tetragonal MgLiP [P4/nmm] by DFT-HSE06 -> wavenumber of the lowest-lying optical phonon at the Brillouin zone centre (negative if imaginary) 165.7 cm^-1
tetragonal VIrGe [P-42m] by DFT-PBEsol -> wavenumber of the lowest-lying optical phonon at the Brillouin zone centre (negative if imaginary) 98.77 cm^-1
monoclinic WTi4 [C2/m] by MACE-MPA-0 (machine-learned potential) -> wavenumber of the lowest-lying optical phonon at the Brillouin zone centre (negative if imaginary) 89.92 cm^-1
CdBr2, sheet, +2% uniaxial strain in its plane, at right angles to a shortest lattice vector, other dimensions held by DFT (LDA) -> wavenumber of the lowest-lying optical phonon at the Brillouin zone centre (negative if imaginary) 79.49 cm^-1
monoclinic Li5HF4 [C2/m] by PET-MAD-S 1.6 (machine-learned potential) -> wavenumber of the lowest-lying optical phonon at the Brillouin zone centre (negative if imaginary) 208.6 cm^-1
tetragonal NiPtCo6 [P4/nmm] by EAM (force field) -> wavenumber of the lowest-lying optical phonon at the Brillouin zone centre (negative if imaginary) 64.65 cm^-1
orthorhombic Sr2CuPAs [Cmc2_1] by DFT-r2SCAN -> wavenumber of the lowest-lying optical phonon at the Brillouin zone centre (negative if imaginary) 38.08 cm^-1
orthorhombic lithium metasilicate (Li2SiO3) [Cmc2_1], uniaxial [010] strain of +3.6% by DFT-PBEsol -> wavenumber of the lowest-lying optical phonon at the Brillouin zone centre (negative if imaginary) 202.0 cm^-1, average ε∞ 2.711, direction-averaged n(0) 1.646 [experimental value: unstrained Li2SiO3 (Cmc21): refractive index = 1.604 (greatest principal value)]
monoclinic Hg3Bi3Te5Se [Cm] by PET-OMAD-S (machine-learned potential) -> wavenumber of the lowest-lying optical phonon at the Brillouin zone centre (negative if imaginary) 30.18 cm^-1
tetragonal Ti2Mn2Pd2AlGe [P-4m2] by DFT-r2SCAN -> wavenumber of the lowest-lying optical phonon at the Brillouin zone centre (negative if imaginary) 114.2 cm^-1
cubic CuSi2 [Fm-3m] by PET-OMat-S (machine-learned potential) -> wavenumber of the lowest-lying optical phonon at the Brillouin zone centre (negative if imaginary) 210.3 cm^-1
alpha-NbO2 [I41/a], at 6 GPa by DFT-HSE06 -> wavenumber of the lowest-lying optical phonon at the Brillouin zone centre (negative if imaginary) 70.87 cm^-1
hexagonal tantalum diboride by DFT-r2SCAN -> wavenumber of the lowest-lying optical phonon at the Brillouin zone centre (negative if imaginary) 405.5 cm^-1
Ag3VTe4 [P-43m] by PET-OMAD-S (machine-learned potential) -> wavenumber of the lowest-lying optical phonon at the Brillouin zone centre (negative if imaginary) 33.74 cm^-1
triclinic C4H5BrN2O [P-1], at a pressure of 1 GPa by rVV10 -> wavenumber of the lowest-lying optical phonon at the Brillouin zone centre (negative if imaginary) 40.52 cm^-1
GeIrSi [Pnma] by PET-OMat-S (machine-learned potential) -> wavenumber of the lowest-lying optical phonon at the Brillouin zone centre (negative if imaginary) 21.63 cm^-1